First-principles data

When an In atom (bonded to 5 O; to 6 O without the defect; 2.29 Å from the defect) at an O vacancy (charge 0; the missing O was bonded to 3 In; nearest metals In at 1.8 Å, In at 2.3 Å, In at 2.3 Å, Ga at 3.6 Å and Zn at 3.6 Å) in InGaZnO4 in a low-density amorphous state at 5.53 g/cm³ is calculated with DFT (r2SCAN) (remark: such values missed their lab check, which had only other elements; a learned potential made the glass), the ¹¹⁵In quadrupolar coupling constant C_Q is 169 MHz and the quadrupolar asymmetry is 0.52.